According to hybrid DFT (HSE06), NaCaSb in #129 has a calculated least direct gap of 1.65 eV.
At the r2SCAN+U+rVV10 level, BiCo2GaO5 in #1 shows a calculated least direct gap of 0.42 eV.
At the DFT (r2SCAN) level, SrRu2SiBi2 in P4/nmm (remark: the magnetic order is undecided) shows a largest atomic moment of 0.09 μB, a magnetisation of 0.02 T, a size of the spin polarisation at Fermi level of 31 % and a lead of parallel spins over the best other order of 0.0 meV per magnetic atom.
At the DFT (r2SCAN) level, SrPrEuNbO6 in P-1 (remark: 4f moments left out) shows a net moment of 0.0 μB/atom.
According to PBEsol+DMFT at 600 K with a fixed double counting, paramagnetic, Ti6Mn23 in #225 (double counting: fixed, bands: pbesol, kelvin: 600) has a paramagnet's gap by DMFT of 0.0 eV, a paramagnet's largest lasting local moment along one axis by DMFT of 2.60 μB and a largest instantaneous local moment along one axis by DMFT of 3.11 μB.
At the DFT (r2SCAN) level, the (111) surface plane of Nb8Mn12Be3Al in #10 shows a surface energy of 2.4 J/m2.
At the DFT (r2SCAN) level, the (0001) surface plane of Na2RuSbO6 in #148 shows a surface energy of 0.4 J/m2.
At the DFT (r2SCAN) level, Ba2Sb2Te5 in #55 shows a net moment of 0.0 μB/atom.
According to r2SCAN+rVV10, ordered Sn0.5Ge0.5O2 in #60 has an energy above competing phases of 1 meV/atom and a cohesive energy of 5.08 eV/atom.
At the DFT (r2SCAN) level, Fe2AlS4 in #227 shows a volume of 18 Å³/atom.
According to r2SCAN+rVV10, SbB2O3F3 in #5 has a net moment of 0.0 μB/atom.
According to r2SCAN+U+rVV10, MnRuO3(SO4) in #36 (remark: the magnetic order is undecided) has a largest atomic moment of 3.93 μB, a magnetisation of 0.19 T and a lead of parallel spins over the best other order of -188 meV per magnetic atom.
According to r2SCAN+U+rVV10, NiCo2SnO6 in #146 has an energy of formation of -1.4 eV/atom.
At the DFT (r2SCAN) level, Li2BiIO5 in #2 shows a volume of 13 Å³/atom.
According to DFT (r2SCAN), Ba4CuInBi4 in #38 has a density of 6.63 g/cm³, an energy above competing phases of 50 meV/atom, a cohesive energy of 3.23 eV/atom and a states at Fermi level of 0.01 per eV per atom.
At the DFT (r2SCAN) level, KNiO2 in #122 shows a bulk modulus of 64 GPa.
At the r2SCAN+rVV10 level, Cu2TaO4 in #9 shows a density of 7.46 g/cm³, an energy above competing phases of 79 meV/atom, a cohesive energy of 5.83 eV/atom and a states at Fermi level of 0.17 per eV per atom.
According to r2SCAN+rVV10, MnFeTe2 in Pmma has a calculated band gap of 0.0 eV.
At the DFT-PBEsol level, InSi in #66 shows a density of 5.13 g/cm³ and a states at Fermi level of 0.24 per eV per atom.
According to DFT (r2SCAN), SrBi2SiO6 in #14 has a volume of 15 Å³/atom.
According to DFT (r2SCAN), the (001) surface plane of HgMnTe in #129 has a surface energy of 0.1 J/m2.
At the AFQMC on cohesion (against r2SCAN) level, tetragonal cesium azide shows a correction by AFQMC to the cohesive energy of -0.02 eV per atom.
According to DFT (r2SCAN), MnFe2Pt in #123 has an energy of formation of -0.2 eV/atom.
According to DFT (r2SCAN), CuGaAlPN4 in #7 has an energy of formation of -0.7 eV/atom.